We ran DFT-PBE on V2Mn3Li2Cl12 (No. 12) and found that its net magnetization is 0.5 μ_B/atom. When Ga4YbEu (No. 187) is calculated with DFT-r2SCAN, the net magnetization is 0.0 μ_B/atom. We ran r2SCAN+D4 on S2O3Cl3 (No. 2) and found that its net magnetization is 0.0 μ_B/atom. When K2NaSb (Fm-3m) is calculated with r2SCAN+rVV10, the net magnetization is 0.0 μ_B/atom. We ran DFT-r2SCAN on TiCoOsGa (F-43m) and found that its net magnetization is 0.0 μ_B/atom. We ran DFT-r2SCAN on BaLuCuS3 (Cmcm) and found that its net magnetization is 0.0 μ_B/atom. We ran r2SCAN+U on Cr2Cs3Cl7F2 (No. 8) and found that its net magnetization is 0.0 μ_B/atom. When CrRbO2 (No. 166) is calculated with DFT-r2SCAN, the net magnetization is 0.8 μ_B/atom. When AlTi3N (No. 63) is calculated with DFT-r2SCAN, the net magnetization is 0.0 μ_B/atom. When Tb2Ba3O5I2 (No. 136) is calculated with r2SCAN+rVV10 (remark: 4f moments left out), the net magnetization is 0.0 μ_B/atom. When W4Cu6S11 (No. 156) is calculated with HSEsol, the net magnetization is 0.0 μ_B/atom. We ran DFT-r2SCAN on Rb2HfB2O6 (No. 166) and found that its net magnetization is 0.0 μ_B/atom. We ran DFT-r2SCAN on LiCaMg (Cmcm) and found that its net magnetization is 0.0 μ_B/atom. We ran DFT-r2SCAN on Co3O4 (No. 74) and found that its net magnetization is 0.0 μ_B/atom. We ran DFT-r2SCAN on Ag3TlO3 (No. 160) and found that its net magnetization is 0.0 μ_B/atom. We ran r2SCAN+rVV10 on PtCuLiI6 (No. 5) and found that its net magnetization is 0.0 μ_B/atom. When CaIrF7 (C2/m) is calculated with DFT-PBE, the net magnetization is 0.0 μ_B/atom. We ran DFT-HSE06 on LiNaSiN2 (No. 46) and found that its net magnetization is 0.0 μ_B/atom. We ran r2SCAN+D4 on SbAs2S3I3 (No. 4) and found that its net magnetization is 0.0 μ_B/atom. When Pt2U4C3 (No. 123) is calculated with DFT-PBE, the net magnetization is 0.6 μ_B/atom. When Ba3H5Cl (R3m) is calculated with r2SCAN+rVV10, the net magnetization is 0.0 μ_B/atom. When InLaBa2O5 (No. 111) is calculated with DFT-r2SCAN, the net magnetization is 0.0 μ_B/atom. When SnBa2 (No. 136) is calculated with r2SCAN+rVV10, the net magnetization is 0.0 μ_B/atom. When Ra2GdWO6 (I4/mmm) is calculated with r2SCAN+U, the net magnetization is 0.0 μ_B/atom.